Crystal  Symmetry  Case  Functional  Remark  Result
wurtzite ZnO  -  (0001) film at +2% biaxial strain, uniform polarization reversal through the layered hexagonal structure  r²SCAN+rVV10  this method missed its lab check; real films switch at far lower fields  intrinsic coercive field from the path's steepest slope (forward) 19.0 MV/cm; intrinsic coercive field from the path's steepest slope (backward) 19.0 MV/cm
polar orthorhombic (Pca21) ZrO2 with Sn on 12.5% of the cation sites  -  stress-free, one quasi-random Zr28Sn4O64 cell, uniform polarization reversal with oxygen crossing the cation planes, through Pbcm  DFT-PBEsol  the same calculation in r2SCAN+rVV10 missed its lab check; real films switch at far lower fields  intrinsic coercive field from the path's steepest slope (forward) 13.5 MV/cm; intrinsic coercive field from the path's steepest slope (backward) 13.6 MV/cm
AlMe2Cl adsorbed on amorphous Al2O3 with 7.2 OH per nm²  -  coverage 0.90 × 10¹⁴ cm⁻², molecular state  ωB97M-V//r²SCAN+rVV10  not checked against measurements; one small patch, and a learned potential made the glass; the surface is metastable, as it has a lower form; a bond of the surface opens  adsorption energy (against half a free [AlMe2Cl]2 molecule) -1.60 eV
clean Mo(110) surface after uptake of 3.6 H atoms/nm²  -  removal of one surface atom as Mo(g), 0.84 nm² supercell  rev-vdW-DF2//r²SCAN+rVV10  not checked against measurements; an upper bound  removal energy (at the easiest site found, with any ligands taken from the surface) 8.17 eV
LaNiPO  P4/nmm  r2SCAN-relaxed structure  LAK + Boltzmann transport with a constant relaxation time  the same calculation in r2SCAN missed its lab check on Hall coefficients for a constant mean free path; a component's sign depends on the scattering that is assumed; so anisotropic that a polycrystal's value can lie far from the mean; numerically unsure, as it hardly conducts in one direction  ordinary weak-field Hall coefficient at 295 K (negative if electron-like) (field along a) -4.33 ×10⁻¹⁰ m³/C; ordinary weak-field Hall coefficient at 295 K (negative if electron-like) (field along c) -1.15 ×10⁻¹⁰ m³/C; ordinary weak-field Hall coefficient at 295 K (negative if electron-like) (averaged over directions) -3.27 ×10⁻¹⁰ m³/C
CoSi2(111) without adsorbates, its outer trilayer consisting of one Co plane between two Si planes  -  surface Si atom (bonded to 3 Co and 2 Si, and to Al of the adsorbate; level with the adsorbate-free surface's top heavy atom; one of 3 alike) beside reacted AlHMe2 (split into CH3Al (on Co and Si), H (on Co and Si) and CH3 (on Si)), θ = 0.91 nm⁻²  r²SCAN ΔSCF on r²SCAN+rVV10 geometries  its lab check passed, but had no case like this; other products may be lower  core-level Si 2p3/2 binding energy (from the Fermi level, calibrated to one measured line) 98.73 eV; core-level Si 2p3/2 binding-energy shift (relative to the substrate's own line) -0.66 eV; initial-state part of the Si 2p3/2 shift (relative to the substrate's own line) -0.45 eV; final-state (screening) part of the Si 2p3/2 shift (relative to the substrate's own line) -0.21 eV
Σ15 (5-12)[11-2] symmetric tilt grain boundary in rock-salt MgO  -  -  DFT-r2SCAN  not checked against measurements  work of separation to the crystal's plain, relaxed faces 2.30 J/m²; work of cleaving the perfect crystal on the boundary's planes 4.64 J/m²
amorphous 2:1:1 indium-gallium-zinc oxide  -  O atom (bonded to 3 In and 1 Zn; to 1 In, 1 Ga and 1 Zn without the defect; 3.36 Å from the defect) at interstitial H (charge -1; as a hydroxyl; nearest metals Ga at 2.4 Å, Zn at 2.6 Å, Ga at 2.6 Å, Ga at 2.6 Å and In at 2.9 Å)  DFT-r2SCAN  not checked against measurements; a learned potential made the glass; the structure isn't a minimum in HSE06; metals trap two of the electrons, and in HSE06 such forms are almost never as stable as charge +1; includes a lasting rearrangement of the glass; without the cell's charged background, about 0.2 eV higher per unit of positive charge; with the core hole its sign may differ  initial-state O 1s binding-energy shift (relative to its element's mean in the defect-free film) 0.04 eV; initial-state O 1s binding-energy shift (relative to the same atom without the defect) 0.02 eV
bare NiAl(110)  -  O atom (in C5MoO5; bonded to C; one of 5 alike) of reacted Mo(CO)6 (split into C5MoO5 (on Al and Ni) and CO (on Ni)), coverage 1.08 per nm²  PBEsol ΔSCF on r²SCAN+rVV10 geometries  not checked against measurements; other products may be lower  core-level O 1s binding-energy shift (relative to O bonded to C in gaseous hexacarbonylmolybdenum, after adding the adsorbate-free surface's work function) -2.48 eV
the Σ29 (423)[11-2] symmetric tilt grain boundary in fcc Al  -  -  DFT-r2SCAN  not checked against measurements  work of separation to the crystal's plain, relaxed faces 1.47 J/m²; work of cleaving the perfect crystal on the boundary's planes 2.13 J/m²
aqueous-phase ligand exchange [Pd(H2O)4]²⁺ + C6H4N3⁻ → [Pd(C6H4N3)(H2O)3]⁺ + H2O  -  ligand, in any protonation state: benzotriazole  ωB97M-V/C-PCM//B3LYP-D4 with no outer waters  the same calculation in ωB97M-V/SMD missed its lab check  log10 of the binding constant at 25 °C 25.5
fragmentation of surface-bound Ru(cyclo[C(CHCH3)CHCHCHCHCH])(chd) into Ru(chd) and cyclo[C(CHCH3)CHCHCHCHCH] adsorbates on ruthenium (0001)  -  chd: 1,3-cyclohexadiene  RPBE//rev-vdW-DF2  close to its periodic image, so may depend on the cell's size; the barrier may be far too high, as the path may not begin at the reactant's lowest pose; no saddle, as the path falls straight to the products  energy of the proposed path's top above the adsorbed reactant 0.07 eV